First-principles data

NiCuSn2 (P-6m2) by PET-OMat-S (machine-learned potential) (remark: without LO-TO splitting) -> top optical phonon 241 cm⁻¹
tetragonal indium sodium oxide (InNaO) (P4/mmm) by DFT (PBE) -> volume 18 Å³ per atom
perovskite-type rubidium niobate (Amm2), -4.5% biaxial strain in the (001) plane, other dimensions held by hybrid DFT (HSE06) -> calculated smallest direct gap 4.023 eV
orthorhombic ordered GaAs0.5Sb0.5 (Ima2) by PET-MAD-S 1.6 (machine-learned potential) -> energy of formation -0.3 eV per atom
Pb2BiTaO6 (P4/mmm), at 3 GPa by DFT (PBE) -> lattice constant a 4.233 Å, lattice constant c 8.513 Å, density 9.802 g/cm³, mean distance to the nearest neighbour 2.231 Å, shortest distance from O to its first shell of neighbours 1.937 Å, longest distance from O to its first shell of neighbours 2.116 Å
HfNbIr2O8 (C2/m) by DFT-LDA -> density of states within about 0.4 eV of the Fermi level 0.318 states/eV per atom
MoZr2N3 (P-3m1) by SevenNet-l3i5 (machine-learned potential) -> energy of formation -1.1 eV per atom
hexagonal ZrCo6Ge4Si2 (P-6m2) by PET-OMat-S (machine-learned potential) (remark: without LO-TO splitting) -> top optical phonon 407 cm⁻¹
rhombohedral perovskite cesium triiodogermanate by DFT (PBE) -> hole mass (harmonic mean over directions) 0.180 m_e
cubic strontium lead tin oxide (Sr2PbSnO6) (Fm-3m) by DFT (PBEsol) -> longitudinal speed of sound in a polycrystal 5.763 km/s, transverse speed of sound in a polycrystal 3.175 km/s, elastic Debye temperature 435.4 K
cubic potassium tantalum niobium oxide (K2TaNbO6) (Fm-3m) by hybrid DFT (HSE06) -> calculated smallest direct gap 3.075 eV
B2 indium monobismuthide by DFT (r2SCAN) -> density of states within about 0.2 eV of the Fermi level 0.567 states/eV per atom, mean Fermi velocity 11.80 10⁵ m/s, energy relative to the F-43m structure 194.3 meV/atom